[r2SCAN] FeTe (P63/mmc): mass density = 7.627 g/cc, mean nearest-neighbour (NN) spacing = 2.658 Å, length of lattice vector a = 4.254 Å, c-axis lattice parameter = 5.097 Å, average distance from the Fe site to its 8 nearest neighbors = 2.712 Å; vs experimental value: a = 3.8, c = 5.651 Å (NiAs type, 298 K); FeTe (tetragonal, P4/nmm): density 6.8 g/cm³ (298 K)
[r2SCAN] Ba2In2O5 (P21/c): mass density = 4.711 g/cc, mean nearest-neighbour (NN) spacing = 2.147 Å, length of lattice vector a = 9.273 Å, lattice constant b = 7.295 Å, c-axis lattice parameter = 6.310 Å, conventional unit cell angle β = 105.2 °